Computed values

silver sulfide Ag2S (Ama2) by HSE06 hybrid DFT → calculated minimum direct band gap 1.49 eV, bandgap calculated with spin–orbit coupling (SOC) 1.42 eV; vs experiment: Ag2S (P21/c): band gap 1.1 eV (approximate value); Ag2S (α): band gap 1.0 eV (approximate)